r2SCAN+U gives Ca1 Mn2 O14 P4 [P1] an average QTAIM atomic volume of Ca of 13.0 Å³, an average QTAIM atomic volume of Mn of 8.1 Å³, an average QTAIM atomic volume of P of 2.8 Å³ and an average QTAIM atomic volume of O of 16.0 Å³.
r2SCAN gives Ba1 F6 Hg1 Mg1 [Imma] an average QTAIM atomic volume of Ba of 24.7 Å³, an average QTAIM atomic volume of Mg of 4.3 Å³, an average QTAIM atomic volume of Hg of 17.4 Å³ and an average QTAIM atomic volume of F of 14.2 Å³.
r2SCAN predicts that In1 Sc1 Zr2 [I4/mmm] has an average QTAIM atomic volume of Sc of 13.7 Å³, an average QTAIM atomic volume of Zr of 22.5 Å³ and an average QTAIM atomic volume of In of 31.3 Å³.
r2SCAN+U predicts that Cr1 Fe2 O12 P3 [R-3c] has an average QTAIM atomic volume of Fe of 7.5 Å³, an average QTAIM atomic volume of Cr of 8.8 Å³, an average QTAIM atomic volume of P of 2.8 Å³ and an average QTAIM atomic volume of O of 14.7 Å³.
r2SCAN+rVV10 predicts that BaAcON [Pca21] has an average QTAIM atomic volume of Ba of 28.2 Å³, an average QTAIM atomic volume of Ac of 27.1 Å³, an average QTAIM atomic volume of O of 19.2 Å³ and an average QTAIM atomic volume of N of 23.1 Å³.
r2SCAN+U predicts that Cl3 F2 Pu2 [C2/m] has an average QTAIM atomic volume of Pu of 21.1 Å³, an average QTAIM atomic volume of Cl of 30.6 Å³ and an average QTAIM atomic volume of F of 13.8 Å³.
r2SCAN+U gives O5 Sc2 V1 [C2] an average QTAIM atomic volume of Sc of 8.5 Å³, an average QTAIM atomic volume of V of 7.3 Å³ and an average QTAIM atomic volume of O of 12.8 Å³.
r2SCAN+U gives YBiFe2O6 [R3] an average QTAIM atomic volume of Y of 12.8 Å³, an average QTAIM atomic volume of Bi of 17.0 Å³, an average QTAIM atomic volume of Fe of 7.6 Å³ and an average QTAIM atomic volume of O of 12.6 Å³.